{"compound": "initially bare Cu2O(111), after adsorbing 0.8 HCl per nm²", "system": "1.24 nm² cell", "method": "r²SCAN+rVV10", "remark": "a rebuilt layer, which a real surface needn't reach; from a provisional projection; its electronic state is in doubt", "ICOHP(H-O), mean for added H bonded to 1 O [eV]": -9.34, "ICOBI_avg (H–O) for added H with 1 H–O bonds": 0.80}